Simulation summary

compound, space group, case, functional, result
Mg56Si7N48Te, F222, -, r²SCAN, heat of formation -0.9 eV per atom
Cr8F48Mg3Zn, P-1, -, r2SCAN+U+rVV10, bulk modulus 26 GPa
Au3BaPd2, P6/mmm, (21-30) face, r²SCAN, surface energy per unit area 1.1 J m-2
PrHfPd6, P4/mmm, (110) surface, r²SCAN, workfunction 3.8 eV
Ba2Mg15Na2, R-3m, (11-20) face, r2SCAN+rVV10, surface energy per unit area 0.7 J m-2
As2BaS4, P2_1/c, -, "the study of doping limits (r2SCAN+rVV10, against HSE06's band edges)", depth of the n-type pinning level below the bottom of the conduction band 1.13 eV; p-type doping limit relative to the valence band maximum 0.49 eV; doping limit (lesser of n-type and p-type) 0.49 eV
O9W2Zn3, P2_1/m, (101) face, r²SCAN, E_vac − E_CBM (semilocal DFT) 3.18 eV; semilocal ionization energy 7.16 eV
tetragonal calcium titanate, -, -, G0W0@r2SCAN, calculated spin-orbit-corrected G0W0 minimum direct gap 4.17 eV; calculated G0W0+SOC direct–fundamental gap difference 0.01 eV
Ca2MnPt2, Immm, (112) face, r²SCAN, surface energy per unit area 1.0 J m-2
In2Se2Te, R-3m, (0001) face, r²SCAN, workfunction 5.8 eV
Tm5Ni2In4, Pbam, -, r²SCAN, mean atomic volume 22 Å³ per atom
CaRh2Sn4, Pnma, -, r²SCAN, modulus of elasticity in shear 43 GPa; tensile modulus 113 GPa